Simulation summary

r2SCAN meta-GGA run on a-InGaZnO4 (low density, 5.24 g/cc), O atom (bonded to 3 In; 3.42 Å from the defect) at an O vacancy (charge +2; the missing O was bonded to 1 In, 1 Ga and 1 Zn; nearest metals In at 2.5 Å, Zn at 2.7 Å, Ga at 2.8 Å, Zn at 3.0 Å and In at 3.1 Å) (remark: not checked against measurements; a learned potential made the glass; without the cell's charged background, about 0.2 eV higher per unit of positive charge; with the core hole its sign may differ) finished: initial-state oxygen 1s core-electron binding energy minus its mean value in the film without defects = -0.29 eV, initial-state O 1s core-level binding energy shift relative to the same atom in the defect-free structure = -0.10 eV